DFT results

Compound  Space group  System  Method  Result
Au8Sb (110) surface  I4/mmm, #139  12.6 Å thick film  r2SCAN  surface energy σ 1.08 J/m^2
Ga2S2Te  I41md, #109  selenium substitutional on tellurium, 1/6 substitution  PBEsol  substitutional energy -0.34 eV